Task: estimate the HISS result for Y3ScO6 (R-3, no. 148) (+2% uniaxial deformation along [11-20]).
Answer: calculated smallest direct gap 7.003 eV

Q: What does r2SCAN+rVV10 give for HfSSe (Pmn21)?
A: The calculated smallest direct gap is 1.168 eV.

Measurements on unstrained ZnSnAs2 (chalcopyrite, I-42d) find a band gap of 0.73 eV (at Γ).
Task: estimate the MGGAC result for zinc tin arsenide (P-4m2, no. 115) (at the lattice parameters of ZnSnP2).
Answer: calculated smallest direct gap 1.410 eV

Task: estimate the PBE0 result for Mg2Zn4Se3Te3 (P3m1, no. 156).
Answer: calculated smallest direct gap 2.240 eV

Q: What does evGW0@PBEsol give for MgCd5S2Te4 (P3m1, no. 156)?
A: The calculated smallest direct gap is 0.918 eV.

Task: estimate the DFT-HSE06 result for Cs2YbCl4 (I4/mmm) (at 4.5 GPa) (remark: doubtful).
Answer: calculated smallest direct gap 3.073 eV

Task: estimate the r2SCANh result for ordered Cs0.5K0.5HBr2 (I422, no. 97) (at the lattice parameters of CsKH2Cl4).
Answer: calculated smallest direct gap 5.913 eV

Q: What does GW (G0W0 from HSE06) give for CaCuTeF (P4/nmm, no. 129) ((001) biaxial strain, ε = -0.75%)?
A: The calculated smallest direct gap is 2.911 eV.

Task: estimate the DFT-HSE06 result for Lu2S2Te (P-3m1, no. 164).
Answer: calculated smallest direct gap 3.121 eV

As measured, unstrained InN (P63mc) has a band gap of 0.7 eV (300 K, direct).
Q: What does DFT-HSE06 give for rock-salt indium nitride (-0.5% uniaxial deformation along [111])?
A: The calculated smallest direct gap is 1.931 eV, the energy relative to the unstrained cell is 0.328 meV/atom and the uniaxial stress, positive in tension is -1.682 GPa.

Q: What does AM05 give for PbZn2SeTe2 (Cm) (on the lattice of PbCd2SeTe2)?
A: The calculated smallest direct gap is 1.185 eV.

Task: estimate the DFT-HSE06 result for Al2BP2As (I-4m2, no. 119) ((001) biaxial strain, ε = -0.8%).
Answer: calculated smallest direct gap 1.631 eV